Computed values

undercoordinated Si atom with three C neighbours near the interface of 4H-SiC/SiO₂ on the polar faces of the 4H-SiC, 0.8 Å into the 4H-SiC from interface 1, the Si face, (0001), of 4H-SiC against SiO2, total charge 0, reaction: Si-H + H′2 → Si-H′ + HH′ / r2SCAN+rVV10 (remark: one path at one site in one model; an end point may not be fully relaxed; the products have a lower arrangement; the same calculation in HSE06 missed its lab check) / product-state energy referenced to the isolated neutral passivated defect and gaseous H₂: 0.02 eV